LuTi2N2 (Immm)
functional: r2SCAN
magnetic moment per atom: 0.00 μ_B/atom

Ba4Nb2O9 (P321)
functional: MS2
magnetic moment per atom: 0.00 μ_B/atom

ZnGaPS (R3m)
functional: r2SCAN
magnetic moment per atom: 0.00 μ_B/atom

ordered Zn2NBr0.5Cl0.5 (I-42m)
functional: r2SCAN
magnetic moment per atom: 0.00 μ_B/atom